Computed values

Compound & Symmetry & Case & Functional & Remark & Energy of the overall reaction per atom removed [eV] \\
\hline
ZrO$_{2}$ bulk & P21/c & etch reaction ZrO2(s) + 4 CF3COOH(g) → Zr(CF3COO)4(g) + 2 H2O(g) & HSE06-D3(BJ)//r2SCAN+rVV10 & only r2SCAN+rVV10 has a lab check's verdict & 1.06 \\
(110) surface of ZnF$_{2}$ & - & reaction Zn* + 2 F* + CF3COOH(g) → Zn vacancy + ZnF(CF3COO)(g) + HF(g) at a top Zn atom (originally bonded to 5 F), cell area 1.65 nm² & ωB97M-V//r2SCAN+rVV10 & r2SCAN+rVV10 missed its lab check on which materials etch & 3.72 \\
LaCl$_{3}$ bulk & P63/m & etch reaction LaCl3(s) + 2 PF3(g) → LaCl3(PF3)2(g) & HSE06-D3(BJ)//r2SCAN+rVV10 & only r2SCAN+rVV10 has a lab check's verdict & 2.82 \\
amorphous HfOF$_{2}$ model & - & reaction Hf* + 4 F* + Zn(C2H5)2(g) → Hf vacancy + HfF3(C2H5)(g) + ZnF(C2H5)(g) at a top Hf atom (originally bonded to 6 F), cell area 1.39 nm² & rev-vdW-DF2//r2SCAN+rVV10 & r2SCAN+rVV10 missed its lab check on which materials etch; one site of one small amorphous model & 3.26 \\
CuCl$_{2}$ bulk & C2/m & etch reaction CuCl2(s) + PEt3(g) → CuCl2(PEt3)(g) & HSE06-D3(BJ)//r2SCAN+rVV10 & only r2SCAN+rVV10 has a lab check's verdict & 0.06 \\
fluorinated β-Ga2O3(010), with 11.6 F per nm² & - & reaction Ga* + 3 F* + 3 Hdmae(g) → Ga vacancy + Ga(dmae)3(g) + 3 HF(g) (dmae = 2-dimethylaminoethoxide) at a top Ga atom (originally bonded to 3 F and 2 O), 1.37 nm² cell & RPBE//r2SCAN+rVV10 & r2SCAN+rVV10 missed its lab check on which materials etch; the surface is metastable, as it has a lower form & 2.73 \\
W(110) slab with an adatom & - & reaction W* + 5 CO(g) → W(CO)5(g) at the added W atom (originally bonded to 4 W), cell area 1.77 nm² & r2SCAN+rVV10 & not checked against measurements & -4.13 \\
ScF$_{3}$(100), fivefold site & - & reaction Sc* + 3 F* + 3 HNMe2(g) → Sc vacancy + Sc(NMe2)3(g) + 3 HF(g) at a top Sc atom (originally bonded to 5 F), cell area 1.62 nm² & HSE06-D3(BJ)//r2SCAN+rVV10 & r2SCAN+rVV10 missed its lab check on which materials etch; includes a rearrangement of the surface; the vacancy's form may be peculiar to r2SCAN+rVV10 & 9.75 \\
β-ZrF$_{4}$(100) plus one ZrF$_{4}$ formula unit & - & reaction Zr* + 4 F* + 2 Hacnac(g) → ZrF2(acnac)2(g) + 2 HF(g) (acnac = 4-iminopent-2-en-2-olate) at the added Zr atom (originally bonded to 6 F), cell area 1.54 nm² & RPBE//r2SCAN+rVV10 & r2SCAN+rVV10 missed its lab check on which materials etch & 0.43 \\
HfF4(-111) & - & reaction Hf* + 4 F* + 2 H2(g) → Hf vacancy + HfH2F2(g) + 2 HF(g) at a top Hf atom (originally bonded to 6 F), 1.78 nm² cell & RPBE//r2SCAN+rVV10 & r2SCAN+rVV10 missed its lab check on which materials etch & 5.33 \\
GaF3(01-12) with one added GaF3 unit & - & reaction Ga* + 3 F* + PMe3(g) → GaF3(PMe3)(g) at the added Ga atom (originally bonded to 6 F), 2.01 nm² cell & HSE06-D3(BJ)//r2SCAN+rVV10 & not checked against measurements & 0.70 \\
YF3(010) & - & reaction Y* + 3 F* + 2 CH3OH(g) → Y vacancy + YF(OCH3)2(g) + 2 HF(g) at a top Y atom (originally bonded to 8 F), 1.66 nm² cell & rev-vdW-DF2//r2SCAN+rVV10 & r2SCAN+rVV10 missed its lab check on which materials etch & 6.70 \\
MgF$_{2}$ bulk & P42/mnm & etch reaction MgF2(s) + CH3CN(g) → MgF2(CH3CN)(g) & rev-vdW-DF2//r2SCAN+rVV10 & only r2SCAN+rVV10 has a lab check's verdict & 2.82 \\
($\bar{1}$11) surface of HfF$_{4}$ & - & reaction Hf* + 4 F* + Hacac(g) → Hf vacancy + HfF3(acac)(g) + HF(g) at a top Hf atom (originally bonded to 6 F), cell area 1.78 nm² & RPBE//r2SCAN+rVV10 & r2SCAN+rVV10 missed its lab check on which materials etch & 1.21 \\
fluorinated anatase TiO$_{2}$(101) at an F density of 10.3 per nm² & - & reaction Ti* + 4 F* + 3 H(Me2amd)(g) → Ti vacancy + TiF(Me2amd)3(g) + 3 HF(g) (Me2amd = N,N'-dimethylacetamidinate) at a top Ti atom (originally bonded to 4 O and 2 F), cell area 1.16 nm² & rev-vdW-DF2//r2SCAN+rVV10 & r2SCAN+rVV10 missed its lab check on which materials etch & 4.71 \\
(111) face of β-PbF$_{2}$ & - & reaction Pb* + 2 F* + 2 HI(g) → Pb vacancy + PbI2(g) + 2 HF(g) at a top Pb atom (originally bonded to 7 F), cell area 1.35 nm² & RPBE//r2SCAN+rVV10 & r2SCAN+rVV10 missed its lab check on which materials etch; may include a rearrangement of the surface; the vacancy's form may be peculiar to r2SCAN+rVV10 & 1.64 \\
(110) surface of NiF$_{2}$ & - & reaction Ni* + 2 F* + 2 PMe3(g) → Ni vacancy + NiF2(PMe3)2(g) at a top Ni atom (originally bonded to 5 F), cell area 1.20 nm² & rev-vdW-DF2//r2SCAN+rVV10 & not checked against measurements; its electronic state is in doubt & 0.84 \\
fluorinated MgO(111), with 13.1 F per nm² & - & reaction Mg* + 2 F* + 2 SiCl4(g) → Mg vacancy + MgCl2(g) + 2 SiFCl3(g) at a top Mg atom (originally bonded to 3 O and 3 F), cell area 1.22 nm² & r2SCAN+rVV10 & this method missed its lab check on which materials etch & 5.65 \\
bulk CdF2 & Fm-3m & etch reaction CdF2(s) + CH3OH(g) → CdF(OCH3)(g) + HF(g) & HSE06-D3(BJ)//r2SCAN+rVV10 & only r2SCAN+rVV10 has a lab check's verdict & 3.34 \\